First-principles data

At the GGA-PBE level, ScLuAl2O6 (P-3m1) shows a bulk modulus B of 187 GPa. At the EAM (force field) level, CoCu (P63/mmc) shows a bulk modulus B of 134 GPa. According to SevenNet-l3i5 (machine-learned potential), Li16Sb2N8O (R-3) has a bulk modulus B of 83 GPa. At the MACE-MPA-0+D3(BJ) (machine-learned potential) level, Sn2LaTaO6 (R-3) shows a bulk modulus B of 79 GPa. According to MACE-MPA-0 (machine-learned potential), Hg2Zn2S3Se (P3m1) has a bulk modulus B of 54 GPa. According to PET-OMAD-S (machine-learned potential), InGaSe2 (P4/mmm) has a bulk modulus B of 60 GPa. At the PET-OMat-S (machine-learned potential) level, Ti2FeSeS2 (C2) shows a bulk modulus B of 95 GPa. At the GGA-PBE level, Mg2HfGeO6 (R3) shows a bulk modulus B of 147 GPa. According to SevenNet-0+D3(BJ) (machine-learned potential), Al2InGaS6 (R3) has a bulk modulus B of 89 GPa. At the GGA-PBEsol level, Cu (Fm-3m) shows a bulk modulus B of 165 GPa. When it is measured, the bulk modulus is 137.8 GPa. At the PET-OMAD-S (machine-learned potential) level, Hf2Zr2Ti3N7 (R3m) shows a bulk modulus B of 249 GPa. According to GFN1-xTB (tight binding), SnSi4Ge5 (I-4) has a bulk modulus B of 76 GPa. According to PET-MAD-S 1.6 (machine-learned potential), MoIn2B2 (Imm2) has a bulk modulus B of 104 GPa. At the PET-OMat-S (machine-learned potential) level, HfZrGe2O8 (P422) shows a bulk modulus B of 220 GPa. According to GGA-PBEsol, LaYAl2O6 (P-3m1) has a bulk modulus B of 168 GPa. According to LDA, ScGe2SbS5 (P3m1) has a bulk modulus B of 57 GPa.